Calculated properties

Formula; Symmetry; Case; Theory; Remark; Result; experimental value
Ti4SiBi2 (101); I4/mcm; 4.4 Å film; r2SCAN meta-GGA; -; surface energy γ 1.33 J/m2; -
SnY2N; P6_3/mmc; -; GGA-PBEsol; -; "density of states N(E) averaged over approximately E_F ± 0.2 eV 0.292 states/eV per atom; Hill-averaged shear modulus G_H 63.16 GPa; Young's modulus (Voigt–Reuss–Hill average) 156.7 GPa; C11 179.2 GPa; C12 56.38 GPa; C13 60.20 GPa"; -
CoPt5Ni4; P4/mmm; -; GGA-PBEsol; -; bulk modulus B_0 250 GPa; -
C15 Ni2Gd; -; La at the Gd position, 1 in 8; LDA+U+SOC; -; "density of states N(E) averaged over approximately E_F ± 0.4 eV 0.628 states/eV per atom; total magnetic moment per cell 49.47 μ_B; maximum site-projected spin moment 6.905 μ_B; maximum absolute local orbital moment 0.009 μ_B"; -
BaTa2O6 (barium metatantalate); C2/m; (110) slab, 14.3 Å film; HSE06 hybrid DFT; -; calculated direct band gap 5.783 eV; bulk BaTa2O6 (tetragonal, P4/mbm): band gap 3.8 eV
TaWS3Se; Pm; neutral S vacancy (site 2 of 6), 24-atom cell, from the pure elements; rVV10; -; defect formation energy 2.98 eV; -
MgSrSe2; R-3m; -; HSE06 hybrid DFT; doubtful; effective mass of electrons 0.19 mₑ; -
Co2Fe7Zr2Hf; C2; -; r2SCAN meta-GGA; -; "average distance from Co to its 6 nearest neighbors 2.453 Å; average distance from Fe to its 6 nearest neighbors 2.456 Å"; -
Pt6PdNi8; C2/m; neutral Ni-on-Pt antisite (site 1 of 2), 30-atom cell; r2SCAN meta-GGA; -; "density of states N(E) averaged over approximately E_F ± 0.4 eV 1.019 states/eV per atom; spin polarization ratio near the Fermi energy -63.12 %; total magnetic moment per cell 18.98 μ_B; maximum site-projected spin moment 0.994 μ_B"; -
PtZrS3Se; P3m1; -; HSE06+D3; -; "cell length a 3.629 Å; c 11.39 Å"; -
Al6Ga2Co (001); Immm; 12.4 Å film; GGA-PBEsol; doubtful: the k-mesh, or the interpolation on it, may be too coarse; work function Φ 4.49 eV; -
ReNbS4; P-1; free-standing 2D crystal, 1 layer; HSEsol; -; electron affinity χ 5.78 eV; -
SnCd6O8; Fm-3m; neutral missing O atom (6-fold site), 30-atom cell; DD-RSH-CAM; -; "calculated largest gap near E_F 0.780 eV; calculated E_gap (HOMO-LUMO) 0.780 eV"; -
Pd2SrP4 (100); I4/mmm; 13.8 Å film; DFT-LDA; doubtful: it includes the strain energy of another functional's geometry; surface energy γ 0.74 J/m2; -
In2Rh (111); Fm-3m; 10.9 Å film; r2SCAN meta-GGA; -; work function Φ 4.11 eV; -
Al2PtRu; P4/mmm; Ni at the Pt position, 1 in 8; optPBE-vdW; -; density of states N(E) averaged over approximately E_F ± 0.4 eV 0.210 states/eV per atom; -